Calculated properties

| Crystal | Case | Method | Remark | Final-state (FS) bond length of the new H–N bond [Å] | Final-state (FS) bond length of the new As–Si bond [Å] |
|---|---|---|---|---|---|
| amorphous Si₃N₄ with 4.3×10¹⁴ cm⁻² NH₂ and 4.3×10¹⁴ cm⁻² NH | reaction AsH3 → AsH2* + H* (with the H going to the surface's N, opening one of the surface's Si-N bonds), surface cell area 1.16 nm² | r2SCAN+rVV10 | its edge-sharing tetrahedra may be unusually reactive; one patch of a glass that a learned potential made; the slab has a lower form | 1.01 | 2.37 |